First-principles data

Compound, Symmetry, Functional, Formation energy from the elements [eV per atom]
Ra2BiO3I, P21, r2SCAN+rVV10, -2.22
Nb2O3, P4/m, r2SCAN meta-GGA, -2.50
orthorhombic perovskite bismuth indate, "Pna2₁, no. 33", r2SCAN meta-GGA, -1.54
monoclinic I2 S2 Th1, "C2/m, no. 12", r2SCAN+rVV10, -1.40